compound & system & method & product-state length of the new Si-H bond [Å] \\
\hline
Si(111) with a full layer of H, one on each top Si atom & etch step (*Si)SiF3 + H2O(g) → *SiH + SiF3(OH)(g) (H2O breaking the last Si-Si back bond), 1.15 nm² cell & r2SCAN+rVV10 & 1.50 \\